amorphous phase of In-Ga-Zn-O with 2:1:2 cation stoichiometry, In atom (bonded to 5 O; 2.93 Å from the defect) at an O vacancy (charge 0; the missing O was bonded to 1 In, 1 Ga and 2 Zn; nearest metals Zn at 1.6 Å, Ga at 1.8 Å, Zn at 1.8 Å, In at 2.9 Å and Zn at 3.4 Å) by r²SCAN (remark: not checked against measurements; a learned potential made the glass; with the core hole its sign may differ) -> initial-state In 1s binding-energy shift (relative to its element's mean in the defect-free film) 0.32 eV, initial-state In 1s binding-energy shift (relative to the same atom without the defect) 0.11 eV
amorphous InGaZnO4, O atom (neighbours Ga at 1.85 Å (which has 4 O), Ga at 1.89 Å (4 O), In at 2.03 Å (4 O); 2.65 Å from the defect) at an O vacancy (charge +1; the missing O was bonded to 1 In and 2 Ga; nearest metals Ga at 2.2 Å, In at 2.3 Å, Ga at 2.9 Å, In at 2.9 Å and Zn at 3.6 Å) by LAK on r²SCAN geometries (remark: not checked against measurements; a learned potential made the glass; this form is never the stable one in HSE06) -> isotropic ¹⁷O hyperfine coupling -86.0 MHz, principal ¹⁷O hyperfine value (smallest in size) -76.0 MHz, principal ¹⁷O hyperfine value (middle in size) -76.0 MHz, principal ¹⁷O hyperfine value (largest in size) -106 MHz
a-In-Zn-O (cation ratio In:Zn = 1:1), O atom (neighbours In at 2.06 Å (which has 5 O), In at 2.14 Å (5 O), In at 2.19 Å (6 O); 3.16 Å from the defect) at an O vacancy (charge 0; the missing O was bonded to 3 In and 1 Zn; nearest metals In at 2.0 Å, In at 2.4 Å, Zn at 2.6 Å, In at 2.8 Å and Zn at 3.4 Å), broadened by 1 eV, energy scale aligned to the experimental peak of ZnO by r²SCAN with half a core hole (remark: such values missed their lab check; a learned potential made the glass) -> onset of the O K-edge absorption (where the cross-section reaches 0.25 Mb) 530.58 eV, centroid of the O K-edge absorption (over 528 to 548 eV) 538.02 eV, peak energy of the O K-edge absorption (1st of 2 peaks) 533.9 eV, peak energy of the O K-edge absorption (2nd of 2 peaks) 537.8 eV
amorphous SiO2 with 4.1 OH/nm², (cyclopentadienyl)tris(dimethylamido)hafnium adsorbed on a full inhibitor layer of trimethoxy(propyl)silane (bound by Si(nPr)(OMe)3 + H* → SiC5H13O2* + CH4O; 2.8 per nm²), 1.45 nm² supercell by optB88-vdW//r²SCAN+rVV10 (remark: not checked against measurements; one patch of a glass that a learned potential made; the slab has a lower form) -> molecular adsorption energy (negative if bound) -0.96 eV
AlN, Ti_Al defect by DD-RSH-CAM (remark: less sure for a partly filled d or f shell; this method missed its lab check) -> transition level above valence band (+1/0) 3.91 eV, transition level below conduction band (+1/0) 2.49 eV, transition level above valence band (0/-1) 5.48 eV, transition level below conduction band (0/-1) 0.92 eV
cubic Mo in Im-3m, free-standing (110) slab, 0.67 nm thick,, slab of 3 atomic layers, ordered H adlayer (7.1 atoms/nm²) on the top surface by r²SCAN -> relaxed interlayer spacing (layers 1 and 2 from the top) 2.182 Å, relaxed interlayer spacing (layers 2 and 3 from the top) 2.144 Å
wurtzite Al0.75Sc0.25N with Be on 12.5% of the cation sites and compensating vacancies on 4.17% of the N sites, stress-free, one quasi-random Al30Sc12Be6N46 cell by LDA -> longitudinal sound speed along c at open circuit 8.40 km/s
Pt adatom on free-standing monolayer 2H-MoSe2 by HSE (remark: such values missed their lab check) -> transition level above valence band (+1/0) -0.16 eV, transition level below conduction band (+1/0) 2.13 eV, transition level relative to the vacuum level (+1/0) -5.88 eV
amorphous phase of In-Ga-Zn-O with 10:1:1 cation stoichiometry, O atom (bonded to 4 In; 3.90 Å from the defect) at an O vacancy holding two H (charge +2; as one H on metal and a hydroxyl; the missing O was bonded to 4 In; nearest metals In at 2.1 Å, In at 2.2 Å, In at 2.3 Å, In at 2.3 Å and In at 3.4 Å) by r²SCAN (remark: not checked against measurements; a learned potential made the glass; without the cell's charged background, about 0.2 eV higher per unit of positive charge; with the core hole its sign may differ) -> initial-state O 1s binding-energy shift (relative to its element's mean in the defect-free film) 0.21 eV, initial-state O 1s binding-energy shift (relative to the same atom without the defect) 0.12 eV
sphalerite-type GaN with Lu occupying 41.7% of the cation sublattice, fully relaxed, single Ga28Lu20N48 SQS by GGA-PBEsol (remark: not checked against measurements) -> energy relative to the wurtzite phase 69.0 meV per formula unit
amorphous phase of In-Ga-Zn-O with 1:1:4 cation stoichiometry, Ga atom (neighbours O at 1.79, 1.83, 1.87 and 1.91 Å; nearest metal Ga at 3.05 Å), sample 2, generated by quenching, no defect introduced by LAK ΔSCF on r²SCAN geometries (remark: not checked against measurements; a learned potential made the glass) -> core-level Ga 2p binding-energy shift (relative to its element's mean in the defect-free film) 0.22 eV
Hf substituting for one Al atom at a depth of 4.4 Å in Al/Ir-terminated IrAl(110) by r²SCAN+rVV10 on rescaled rev-vdW-DF2 geometries (remark: the same calculation in rev-vdW-DF2 missed its lab check on pure metals) -> substitution energy (Hf taken from solid Hf, Al returned to solid Al) 0.37 eV